DFT results

Q: What does HSE06 + spin-orbit coupling give for electrons in WTe2 in Pmn21?
A: The Seebeck coefficient at 600 K and a carrier concentration of 1e+18 cm⁻³ is -30 μV/K, the Seebeck coefficient at 600 K and a carrier concentration of 1e+19 cm⁻³ is -36 μV/K, the Seebeck coefficient at 600 K and a carrier concentration of 1e+20 cm⁻³ is -79 μV/K and the Seebeck coefficient at 600 K and a carrier concentration of 1e+21 cm⁻³ is -46 μV/K.

Task: estimate the r2SCAN + spin-orbit coupling result for hole carriers in disodium cyanamide in C2/m.
Answer: Seebeck coefficient at 600 K and a carrier concentration of 1e+18 cm⁻³ 852 μV/K, Seebeck coefficient at 600 K and a carrier concentration of 1e+19 cm⁻³ 654 μV/K, Seebeck coefficient at 600 K and a carrier concentration of 1e+20 cm⁻³ 457 μV/K and Seebeck coefficient at 600 K and a carrier concentration of 1e+21 cm⁻³ 267 μV/K